We ran r²SCAN on B on C's site next to Mg on Si's site in 4H-SiC [P63mc] (on the quasi-cubic site of C and the quasi-cubic site of Si, net spin 1 μB at charge -2 and 0 μB at charge -3) (remark: the pair isn't bound at some charges; one charge would lose its carrier to a band) and found that its mass-weighted displacement ΔQ between the charge states (-2/-3) is 0.69 amu^½ Å and its largest displacement of an atom between the charge states (-2/-3) is 0.05 Å.
When a vacancy–Zn defect pair (V_{In}–Zn_{In}) in cubic In2O3 (on the In site with 6 O neighbours at a mean 2.18 Å and the In site with 6 O neighbours at a mean 2.19 Å, net spin 4 μB at charge +2 and 3 μB at charge +1) is calculated with r²SCAN (remark: the same atoms are lower as another defect; the spin is unsure; one charge would lose its carrier to a band), the mass-weighted displacement ΔQ between the charge states (+2/+1) is 1.45 amu^½ Å and the largest displacement of an atom between the charge states (+2/+1) is 0.11 Å.
When an Y-for-Ge substitution (Y_{Ge}) in alpha-quartz GeO2 (net spin 1 μB at charge +2 and 2 μB at charge +1) is calculated with DD-r2SCAN (remark: it has rearranged away from the named sites; the same atoms are lower as another defect; the spin is unsure; may be a broken-symmetry spin state), the mass-weighted displacement ΔQ between the charge states (+2/+1) is 3.25 amu^½ Å and the largest displacement of an atom between the charge states (+2/+1) is 0.27 Å.
When a vacancy–C defect pair (V_{O}–C_{O}) in monoclinic HfO2 [No. 14] (on the O site with 4 Hf neighbours at a mean 2.20 Å and the O site with 3 Hf neighbours at a mean 2.08 Å, net spin 0 μB at charge +2 and 1 μB at charge +1, in a metastable form at charge +1) is calculated with HISS (remark: it has rearranged away from the named sites; one charge is never the lowest (negative U)), the mass-weighted displacement ΔQ between the charge states (+2/+1) is 5.26 amu^½ Å and the largest displacement of an atom between the charge states (+2/+1) is 0.72 Å.
When a Mg–Li defect pair (Mg_{Ga}–Li_{Ga}) in wurtzite GaN [No. 186] (net spin 1 μB at charge 0 and 2 μB at charge -1, in a metastable form at charge 0) is calculated with HISS (remark: may be a broken-symmetry spin state), the mass-weighted displacement ΔQ between the charge states (0/-1) is 1.96 amu^½ Å and the largest displacement of an atom between the charge states (0/-1) is 0.24 Å.
We ran DD-r2SCAN on a vacancy of Zr in ZrSiO4 [I41/amd] (net spin 1 μB at charge -3 and 0 μB at charge -4) (remark: one charge is never the lowest (negative U)) and found that its mass-weighted displacement ΔQ between the charge states (-3/-4) is 2.19 amu^½ Å and its largest displacement of an atom between the charge states (-3/-4) is 0.19 Å.
We ran HSE06 on interstitial H (H_{i}) in rhombohedral AlLaO3 (net spin 1 μB at charge 0 and 0 μB at charge -1) (remark: one charge is never the lowest (negative U)) and found that its mass-weighted displacement ΔQ between the charge states (0/-1) is 2.28 amu^½ Å and its largest displacement of an atom between the charge states (0/-1) is 0.74 Å.
When a H–Sc defect pair (H_{i}–Sc_{Hf}) in ordered Hf0.5Zr0.5O2 [No. 7] (net spin 0 μB at charge 0 and 1 μB at charge -1) is calculated with DD-r2SCAN (remark: one charge is never the lowest (negative U)), the mass-weighted displacement ΔQ between the charge states (0/-1) is 1.90 amu^½ Å and the largest displacement of an atom between the charge states (0/-1) is 0.38 Å.
When a F–Al defect pair (F_{i}–Al_{Si}) in quartz (O2Si) [No. 154] (net spin 1 μB at charge -1 and 0 μB at charge -2) is calculated with DD-r2SCAN (remark: it has rearranged away from the named sites; the pair isn't bound at some charges), the mass-weighted displacement ΔQ between the charge states (-1/-2) is 8.14 amu^½ Å and the largest displacement of an atom between the charge states (-1/-2) is 1.09 Å.